Simulation summary

With DFT-r2SCAN, we obtain for tetragonal BaNiRuGe2(1 0 0) (space group #119) (8.1 Å film) a mean nearest-neighbour (NN) spacing of 2.548 Å, a film thickness measured between the outermost atomic centers of 6.046 Å and a smallest interatomic separation of 2.250 Å.

With DFT-HSE06, we obtain for monoclinic CdZn4S2Te3(0 1 0) (space group #8) (8.3 Å film) a mean nearest-neighbour (NN) spacing of 2.419 Å, a film thickness measured between the outermost atomic centers of 6.999 Å and a smallest interatomic separation of 2.277 Å.

With r2SCAN+rVV10, we obtain for a 2D sheet of trigonal nickel(II) selenide (space group #164) (1 layer) a mean nearest-neighbour (NN) spacing of 2.303 Å, a distance between the outermost atomic planes of 3.228 Å and an a of 3.678 Å.

With DFT-r2SCAN, we obtain for tetragonal BaPtGa3(1 0 0) (space group #107) (13.4 Å film) a mean nearest-neighbour (NN) spacing of 2.719 Å, a film thickness measured between the outermost atomic centers of 11.62 Å and a smallest interatomic separation of 2.521 Å.

Calculations on monoclinic MgLa2Y(1 0 0) (space group #12) (7.8 Å film) with DFT-r2SCAN yield a mean nearest-neighbour (NN) spacing of 3.340 Å, a film thickness measured between the outermost atomic centers of 5.434 Å and a smallest interatomic separation of 3.213 Å.

With DFT-HSE06, we obtain for the (110) surface of B2CS (space group I-42d) (7.3 Å film) a mean nearest-neighbour (NN) spacing of 1.636 Å, a film thickness measured between the outermost atomic centers of 6.238 Å and a smallest interatomic separation of 1.459 Å.

Calculations on rhombohedral Hf2Ti2C3N(11-20) (space group #166) (7.9 Å film) with DFT-r2SCAN yield a mean nearest-neighbour (NN) spacing of 2.124 Å, a film thickness measured between the outermost atomic centers of 6.498 Å and a smallest interatomic separation of 2.004 Å.

With DFT-r2SCAN, we obtain for trigonal Ga3N2P(11-20) (space group #156) (5.1 Å film) a mean nearest-neighbour (NN) spacing of 1.964 Å, a film thickness measured between the outermost atomic centers of 4.421 Å and a smallest interatomic separation of 1.852 Å.

Calculations on a (0001)-oriented film of CoCu4 (about 10 Å thick ({111} on the underlying cubic axes), with Ag for the outermost Cu) with DFT-PBEsol yield a mean nearest-neighbour (NN) spacing of 2.495 Å, a distance between the outermost atomic planes of 8.789 Å and a separation between a replacement atom and the closest atom in the rest of the thin film of 2.760 Å.

With DFT-r2SCAN, we obtain for monoclinic Pb6Se5Te(0 1 0) (space group #12) (13.1 Å film) a mean nearest-neighbour (NN) spacing of 2.897 Å, a film thickness measured between the outermost atomic centers of 11.07 Å and a smallest interatomic separation of 2.854 Å.

Calculations on the (100) surface of Hg2SeTe (space group Pmn21) (13.4 Å film) with DFT-r2SCAN yield a mean nearest-neighbour (NN) spacing of 2.665 Å, a film thickness measured between the outermost atomic centers of 12.04 Å and a smallest interatomic separation of 2.601 Å.

With r2SCAN+rVV10, we obtain for a 2D sheet of hexagonal SnZnSeTe (space group #186) (2 layers) a mean nearest-neighbour (NN) spacing of 2.641 Å, a distance between the outermost atomic planes of 13.35 Å and an average layer-to-layer distance of 8.349 Å.

With DFT-PBEsol, we obtain for a (001) film of CaLaSi2 (about 13 Å thick (on the ordered crystal's own axes), with Ga for the outermost Si) a mean nearest-neighbour (NN) spacing of 2.766 Å, a distance between the outermost atomic planes of 12.34 Å and a separation between a replacement atom and the closest atom in the rest of the thin film of 2.536 Å.

Calculations on cubic dimanganese arsenide(1 1 0) (space group #216) (5.8 Å film) with DFT-PBEsol (remark: doubtful) yield a mean nearest-neighbour (NN) spacing of 2.354 Å, a film thickness measured between the outermost atomic centers of 4.210 Å and a smallest interatomic separation of 2.302 Å.

Calculations on hexagonal BaAu5(10-10) (space group #191) (12.0 Å film) with DFT-r2SCAN yield a mean nearest-neighbour (NN) spacing of 2.857 Å, a film thickness measured between the outermost atomic centers of 10.78 Å and a smallest interatomic separation of 2.680 Å.

With DFT-r2SCAN, we obtain for orthorhombic perovskite NaOsO3(1 0 0) (5.4 Å film) a mean nearest-neighbour (NN) spacing of 1.967 Å, a film thickness measured between the outermost atomic centers of 5.263 Å and a smallest interatomic separation of 1.759 Å.

With DFT-PBEsol, we obtain for the (010) surface of Fe2Pt2Pd5 (space group C2/m) (7.6 Å film) a mean nearest-neighbour (NN) spacing of 2.608 Å, a film thickness measured between the outermost atomic centers of 5.787 Å and a smallest interatomic separation of 2.548 Å.

Calculations on tetragonal Fe5Pt2Pd2Ni(1 1 0) (space group #99) (3.7 Å film) with DFT-PBEsol yield a mean nearest-neighbour (NN) spacing of 2.472 Å, a film thickness measured between the outermost atomic centers of 1.901 Å and a smallest interatomic separation of 2.318 Å.

Calculations on monoclinic Ta2Nb7(0 1 0) (space group #12) (9.3 Å film) with DFT-r2SCAN yield a mean nearest-neighbour (NN) spacing of 2.758 Å, a film thickness measured between the outermost atomic centers of 6.849 Å and a smallest interatomic separation of 2.743 Å.

With DFT-r2SCAN, we obtain for the (010) surface of Ti3InN (space group C2/m) (4.1 Å film) a mean nearest-neighbour (NN) spacing of 2.209 Å, a film thickness measured between the outermost atomic centers of 2.496 Å and a smallest interatomic separation of 2.031 Å.

Calculations on trigonal Sr2MgNiIn6(10-10) (space group #164) (12.0 Å film) with DFT-r2SCAN yield a mean nearest-neighbour (NN) spacing of 2.840 Å, a film thickness measured between the outermost atomic centers of 10.24 Å and a smallest interatomic separation of 2.587 Å.

Calculations on a 2D sheet of orthorhombic FeCoPBr (space group #25) (1 layer) with rev-vdW-DF2 yield a mean nearest-neighbour (NN) spacing of 2.201 Å, a distance between the outermost atomic planes of 2.681 Å, an a of 3.566 Å and a lattice constant b of 3.704 Å.

Calculations on hexagonal SrAuP(11-20) (space group #187) (4.3 Å film) with DFT-r2SCAN yield a mean nearest-neighbour (NN) spacing of 2.596 Å, a film thickness measured between the outermost atomic centers of 2.197 Å and a smallest interatomic separation of 2.382 Å.

With DFT-PBEsol, we obtain for a (10-10)-oriented film of Sr2Ag6Sn (about 10 Å thick (on the ordered crystal's own axes), with Au for the outermost Ag) a mean nearest-neighbour (NN) spacing of 2.859 Å, a distance between the outermost atomic planes of 8.806 Å and a separation between a replacement atom and the closest atom in the rest of the thin film of 2.750 Å.